First-principles data

XeF2 adsorbate on the (101) surface of α-cristobalite SiO2 with a single silanol coverage of 4.9 per nm², molecular adsorbate, areal density 0.61 nm⁻²
functional: HSE06-D3//r²SCAN+rVV10
remark: the same calculation in r2SCAN+rVV10 missed its lab check; at best metastable, as a reacted form is lower in r2SCAN+rVV10
adsorption energy (negative if bound): -0.61 eV

OH adsorbed on hydroxylated monoclinic HfO2(-111), with 2.3 terminal OH and 2.3 bridging OH per nm², molecular adsorbate, areal density 0.76 nm⁻²
functional: ωB97M-V//r²SCAN+rVV10
remark: not checked against measurements
adsorption energy (negative if bound): -1.47 eV

VCl4 adsorbed on the hydroxylated (0001) surface of α-Al2O3, with 15.3 bridging OH groups per nm², molecular adsorbate, areal density 0.73 nm⁻²
functional: r²SCAN+rVV10
remark: not checked against measurements; a bond of the surface opens
adsorption energy (negative if bound): -1.78 eV

AlCl3 adsorption on Si(100)-2×1 with a single F on each atom of every dimer, molecular adsorbate, areal density 0.85 nm⁻²
functional: RPA@PBEsol//r²SCAN+rVV10
remark: not checked against measurements; counts from the monomer, though the vapour can be largely dimers; at best metastable, as a reacted form is lower in r2SCAN+rVV10
adsorption energy (negative if bound): -0.81 eV

cyclo[CH2CH2CH2CH2CHCH] adsorbed on Ru(10-11)
functional: rev-vdW-DF2
remark: this method missed its lab check
adsorption energy (negative if bound): -1.70 eV
formation energy (against CH4(g) and H2(g)): 3.53 eV